HSE06 predicts that Ca2MnO3 in #164 has an electron effective mass of 0.60 mₑ.
TASK predicts that Sr4PbTe3Se2 in #8 (remark: doubtful) has an electron effective mass of 0.21 mₑ.
GGA-PBEsol gives ordered AgIn0.5Al0.5SSe in #1 an electron effective mass of 0.11 mₑ.
GGA-PBEsol predicts that FrKBrCl in #10 has an electron effective mass of 0.36 mₑ.
r²SCAN gives MgZn3Se3Te in P3m1 an electron effective mass of 0.15 mₑ.
TASK gives KRhO2 in #227 an electron effective mass of 2.85 mₑ.
r²SCAN gives CaHN in #62 an electron effective mass of 0.67 mₑ.
r2SCAN+rVV10 gives GeSn2S6 in #148 an electron effective mass of 0.42 mₑ.
GGA-PBEsol gives Ba2Ga2O5 in C2/m an electron effective mass of 0.34 mₑ.
r²SCAN predicts that Ba2Ag5BiSe3S3 in #8 has an electron effective mass of 0.55 mₑ.
r²SCAN predicts that CsAlTe2 in #140 (remark: doubtful) has an electron effective mass of 0.43 mₑ.
LDA gives Cs2Li4LaAcAs4 in #12 an electron effective mass of 0.24 mₑ.
r²SCAN gives NaLiSe in #216 an electron effective mass of 0.29 mₑ.
PBEsol+D3 gives Sr6As3P in Cm an electron effective mass of 0.43 mₑ.
r2SCAN+SOC gives PbZn3TeSe2S in #6 an electron effective mass of 0.36 mₑ.
LDA predicts that ordered Na3GaAs1.5P0.5 in #8 (remark: doubtful: it relaxed to a cell whose proportions differ from the given one's by over 8%) has an electron effective mass of 0.56 mₑ.